Task: estimate the HISS result for hafnium titanium oxide (Hf2Ti2O) [P-3m1, No. 164] (on the lattice of Hf2Zr2O) (remark: without LO-TO splitting).
Answer: top optical phonon 364 cm⁻¹

Q: What does PET-OMat-S (machine-learned potential) give for MoTiCN [R3m, No. 160] (at 7.5 GPa) (remark: without LO-TO splitting)?
A: The top optical phonon is 684 cm⁻¹.

Q: What does PET-OMat-S+D3(BJ) (machine-learned potential) give for Cs2K2Mg4SbAs3 [I4mm, No. 107]?
A: The energy of formation is -0.63 eV per atom.

Task: estimate the PET-OMAD-S (machine-learned potential) result for Al7P2AsSb4 [R3m].
Answer: elastic constant C44 26.81 GPa, Poisson's ratio (Hill average) 0.285, Vickers hardness (empirical estimate) 4.474 GPa, longitudinal speed of sound in a polycrystal 5.107 km/s, transverse speed of sound in a polycrystal 2.801 km/s and elastic Debye temperature 315.8 K

Q: What does HSE06 give for Ba2HfOS3 [Immm, No. 71]?
A: The volume is 24.2 Å³ per atom.

Q: What does PBEsol give for Ba4SbI2Cl3 [Cm, No. 8]?
A: The hole mass (harmonic mean over directions) is 0.587 m_e and the highest zone-centre vibration of the computed cell is 152.7 cm⁻¹.

Task: estimate the r2SCAN result for Cd5SSe3Te [R3m, No. 160].
Answer: lowest optical phonon at the zone centre (negative if imaginary) 22.01 cm⁻¹, mean lattice thermal conductivity at 300 K 4.599 W/(m K), lattice thermal conductivity across the c axis at 300 K 4.800 W/(m K) and mean lattice thermal conductivity at 300 K with a single isotope of each element 4.668 W/(m K)

Task: estimate the PBEsol result for VCu intermetallic [P4/mmm, No. 123] (on the lattice of VPt).
Answer: calculated band gap 0.00 eV